First-principles data

Task: estimate the HSE06 result for GaSnO2Cl [P21/m].
Answer: calculated minimum direct band gap 4.03 eV, calculated SOC-corrected band gap 3.98 eV and calculated minimum direct band gap with spin-orbit coupling 4.01 eV

Q: What does HSE06 give for CsMn2Br6 [C2/m]?
A: The calculated minimum direct band gap is 0.58 eV.